First-principles data

At the HSE06-D3(BJ)//r2SCAN+rVV10 with a CCSD(T) cluster correction level, the etch step (*O)3SiF + HF(g) → (*O)2SiF2 + *OH (HF breaking the Si-O back bond) on α-cristobalite SiO2(101) surface with 4.9 NH2 groups per nm² (1.63 nm² cell) (remark: not checked against measurements; the surface is metastable, as it has a lower form) shows a reactant adsorption energy (negative if bound) of -0.62 eV and an E(product) − E(separated reactants) of 0.22 eV.